1. SrCaCuO3 (C2/m): r2SCAN magnetic moment 0.0 Bohr magnetons per atom
2. VMn₂Ga₅ (I4/mmm, #139): r2SCAN magnetic moment 0.6 Bohr magnetons per atom
3. Ni₅Pt₆ (P1, #1): r2SCAN magnetic moment 0.6 Bohr magnetons per atom
4. Ag₄CdCl₈ (R3̄, #148): r2SCAN+rVV10 magnetic moment 0.2 Bohr magnetons per atom
5. Ba₂LaCu₃O₆ (P4/mmm, #123): r2SCAN+U magnetic moment 0.0 Bohr magnetons per atom
6. CrVO4 (P2/c): r2SCAN+U magnetic moment 0.0 Bohr magnetons per atom
7. Ni₂Ir (Cmcm, #63): r2SCAN magnetic moment 0.7 Bohr magnetons per atom
8. Sc₈GaAl₂ (Immm, #71): r2SCAN magnetic moment 0.0 Bohr magnetons per atom
9. HfCrMn (Pm): r2SCAN magnetic moment 0.0 Bohr magnetons per atom
10. MnCoIrGa (F4̄3m, #216): r2SCAN magnetic moment 0.0 Bohr magnetons per atom
11. Fr₈AmO₆ (R3̄, #148): r2SCAN+rVV10 magnetic moment 0.0 Bohr magnetons per atom
12. La₆CoPd₃ (P2₁/c, #14): r2SCAN magnetic moment 0.0 Bohr magnetons per atom
13. LiPb₂MnO₆ (R3, #146): r2SCAN magnetic moment 0.2 Bohr magnetons per atom
14. Sr2Mn(BO3)2 (C2/m): r2SCAN+U magnetic moment 0.0 Bohr magnetons per atom
15. La₁₁V₁₂O₃₆ (P1, #1): r2SCAN+U magnetic moment 0.0 Bohr magnetons per atom
16. BiRuO₄ (C2/c, #15): r2SCAN magnetic moment 0.0 Bohr magnetons per atom
17. MnPt₅ (Cmmm, #65): r2SCAN magnetic moment 0.9 Bohr magnetons per atom
18. Zr₃NbFe₈ (R3m, #160): r2SCAN magnetic moment 1.2 Bohr magnetons per atom
19. VS₃ (P2₁/m, #11): r2SCAN+rVV10 magnetic moment 0.0 Bohr magnetons per atom
20. Eu₂Cl₅ (C2/c, #15): r2SCAN+rVV10 magnetic moment 1.9 Bohr magnetons per atom
21. Mo₃Cr₃Ga₂ (R32, #155): r2SCAN magnetic moment 0.1 Bohr magnetons per atom
22. Sc2HfZn6 (P6/mmm): r2SCAN magnetic moment 0.1 Bohr magnetons per atom
23. MoFe₃Pt₄ (Pmma, #51): r2SCAN magnetic moment 1.2 Bohr magnetons per atom
24. Mn₃Ga (P4mm, #99): r2SCAN magnetic moment 0.0 Bohr magnetons per atom; vs lab value: Mn3Ga (D022, I4/mmm): saturation moment per atom = 0.26 μB